hexagonal close-packed Al by PW91 (remark: doubtful: it includes the strain energy of another functional's geometry) → energy relative to the fcc structure 34.11 meV/atom
hcp Ni (P63/mmc) by LDA (remark: doubtful: it includes the strain energy of another functional's geometry) → energy relative to the fcc structure 24.45 meV/atom
hcp Pt (P63/mmc, #194) by GFN1-xTB (tight binding) (remark: doubtful: it relaxed to a cell whose proportions differ from the given one's by over 8%) → energy relative to the fcc structure -32.31 meV/atom
hcp Ag (P63/mmc) by RPBE (remark: doubtful: it includes the strain energy of another functional's geometry) → energy relative to the fcc structure 4.40 meV/atom
dhcp Pd, initial space group P63/mmc by LDA (VWN) (remark: doubtful: it includes the strain energy of another functional's geometry) → energy relative to the fcc structure 13.29 meV/atom
bcc Cu by SevenNet-l3i5 (machine-learned potential) → energy relative to the fcc structure 26.60 meV/atom
fcc Th, initial space group I4/mmm by LDA (remark: doubtful) → energy relative to the fcc structure -19.11 meV/atom